## Ta3TiMn8W4 in Pm-3m
PBEsol results
computed energy gap: 0.00 eV

## CsVAs₂O₇ in #5, +4.5% biaxial strain in the (010) plane
CAM-B3LYP results
computed energy gap: 6.73 eV

## HfCoGe in Pnma, +2.4% biaxial strain in the (001) plane, other dimensions held
r2SCAN results
mean nearest-neighbour (NN) spacing: 2.518 angstrom
shortest Co nearest-neighbour distance: 2.415 angstrom
longest center-to-vertex distance in the Co coordination polyhedron: 2.495 angstrom

## HfZrGe2O8 in Pm
MS2 results
remark: doubtful: it includes the strain energy of another functional's geometry
E_f: -2.62 eV atom⁻¹